Computed values

hydroxylated (-111) surface of monoclinic ZrO₂ with 4.5 bridging OH groups per nm², Zr atom (in C4H11N2Zr; bonded to 2 N and C, and to 2 O of the surface) of the adsorbed product of the step O-Zr(NMe2)3* → O-Zr(NMe2)(NMeCH2)* + HNMe2 (earlier: Zr(NMe2)4 binds at O-H and loses NMe2 as HNMe2), θ = 0.75 nm⁻² | r²SCAN ΔSCF on r²SCAN+rVV10 geometries (remark: not checked against measurements; the product may have lower forms; less sure for a transition metal in a compound) | core-level Zr 3d5/2 binding-energy shift (relative to Zr bonded to 4 N in gaseous Zr(NMe2)4): -0.21 eV | initial-state part of the Zr 3d5/2 shift (relative to Zr bonded to 4 N in gaseous Zr(NMe2)4): 0.66 eV | final-state (screening) part of the Zr 3d5/2 shift (relative to Zr bonded to 4 N in gaseous Zr(NMe2)4): -0.87 eV